Simulation summary

formula & system & functional & remark & result \\
\hline
non-crystalline SiO$_2$ carrying 4.1 Si-CH$_3$ terminations per nm² of surface & O atom (in C5H10O2; bonded to H and C) of reacted tBuCOOH (turned into C6H13O2 (with CH3 from the slab, on Si)), θ = 0.69 nm⁻² & PBEsol ΔSCF on r²SCAN+rVV10 geometries & its lab check passed, but had no case like this; one small patch, and a learned potential made the glass; other products may be lower & O 1s core ionization energy (relative to the vacuum level of the surface with no adsorbate, calibrated using one experimental peak) 537.83 eV; O 1s binding energy shift relative to the substrate peak 0.52 eV \\
hydroxylated monoclinic HfO$_2$(001) surface (7.6 bridging OH/nm²) & surface O atom (bonded to H and 2 Hf, and to Hf of the adsorbate; 0.3 Å above the adsorbate-free surface's top heavy atom) beside reacted Hf(NMe2)4 (turned into C8H25HfN4 (with H from the slab, on Hf and O)), θ = 0.95 nm⁻² & r²SCAN ΔSCF on r²SCAN+rVV10 geometries & its lab check passed, but had no case like this; other products may be lower & O 1s core ionization energy (relative to the vacuum level of the surface with no adsorbate, calibrated using one experimental peak) 536.86 eV; O 1s binding energy shift relative to the substrate peak 1.55 eV; initial-state term of ΔE$_B$(O 1s) relative to the substrate line 0.75 eV; core-hole screening contribution to the O 1s BE shift relative to the substrate signal 0.80 eV \\
hydroxyl-covered (0001) face of alpha-Al$_2$O$_3$ bearing 15.3 bridged OH groups per square nanometre & surface O atom (bonded to H and 2 Al, and to Hf of the adsorbate; donating 2 H bonds to O; level with the adsorbate-free surface's top heavy atom; one of 3 alike) beside intact adsorbed HfI4, θ = 0.73 nm⁻² & r²SCAN ΔSCF on r²SCAN+rVV10 geometries & its lab check passed, but had no case like this & O 1s core ionization energy (relative to the vacuum level of the surface with no adsorbate, calibrated using one experimental peak) 536.15 eV; O 1s binding energy shift relative to the substrate peak 1.91 eV; initial-state term of ΔE$_B$(O 1s) relative to the substrate line 1.74 eV; core-hole screening contribution to the O 1s BE shift relative to the substrate signal 0.17 eV \\
bare TiN(100) & O atom (bonded to C, and to Ti of the surface) of intact adsorbed acetone, coverage 0.86 per nm² & RPBE ΔSCF on r²SCAN+rVV10 geometries & its lab check passed, but had no case like this & O 1s binding energy (referenced to the Fermi level, calibrated to one measured line) 530.44 eV \\
clean Ru(0001) surface & O atom (in C4CrO4; bonded to C, and to Ru of the surface; O-C 1.21 Å, O-surface Ru 2.24 Å) of reacted Cr(CO)6 (split into C4CrO4 (on Ru) and 2 × CO (on Ru)), θ = 0.99 nm⁻² & r²SCAN ΔSCF on r²SCAN+rVV10 geometries & its lab check passed, but had no case like this; other products may be lower & O 1s binding energy (referenced to the Fermi level, calibrated to one measured line) 531.34 eV \\
amorphous InGaZnO$_4$ surface at a coverage of 6.9 OH per nm² & surface O atom (bonded to H and Zn, and to Si of the adsorbate; donating an H bond to Cl; 0.4 Å above the adsorbate-free surface's top heavy atom) beside reacted SiMe3Cl (split into C3H9Si (on O) and Cl (on In)), θ = 0.86 nm⁻² & PBEsol ΔSCF on r²SCAN+rVV10 geometries & its lab check passed, but had no case like this; one small patch, and a learned potential made the glass; the surface is metastable, as it has a lower form; other products may be lower & O 1s core ionization energy (relative to the vacuum level of the surface with no adsorbate, calibrated using one experimental peak) 537.51 eV; O 1s binding energy shift relative to the substrate peak 2.87 eV \\
p(2×1)-O/Mo(110) (0.5 ML, threefold hollow) & surface O atom (bonded to 3 Mo, and to Ti of the adsorbate; 0.1 Å above the adsorbate-free surface's top heavy atom) beside reacted TiCl4 (split into Cl2Ti (on Mo and O) and 2 × Cl (on Mo)), θ = 0.89 nm⁻² & r²SCAN ΔSCF on r²SCAN+rVV10 geometries & its lab check passed, but had no case like this; other products may be lower & O 1s binding energy (referenced to the Fermi level, calibrated to one measured line) 531.00 eV \\
hydroxylated monoclinic ZrO2(-111), with 4.5 bridging OH per nm² & O atom (bonded to H and C, and to Zr of the surface; donating an H bond to O) of intact adsorbed acetylacetone (enol), coverage 0.75 per nm² & HSE06 ΔSCF on r²SCAN+rVV10 geometries & its lab check passed, but had no case like this; at best metastable, as a reacted form is lower; a bond of the surface opens & O 1s core ionization energy (relative to the vacuum level of the surface with no adsorbate, calibrated using one experimental peak) 537.67 eV; O 1s binding energy shift relative to the substrate peak 3.03 eV \\
HfO2/SiO2 on Si(001) (model 2) & mean line of the regular O atoms inside the amorphous HfO2 in a stack & PBEsol ΔSCF on HSE06 geometries & one small model of the interface; includes this model's interface dipole & binding energy of the oxygen 1s core level with respect to the top of the silicon valence band, calibrated on one measured line 531.03 eV \\